La$_2$ZnPtO$_6$ (P2$_1$/c, No. 14)
functional: TM
remark: doubtful
electron effective mass m*: 1.25 m0

ZrSiSe$_4$ (I4$_1$/a, No. 88)
functional: HSE
computed smallest valence-to-conduction band gap at the same k-point: 1.025 eV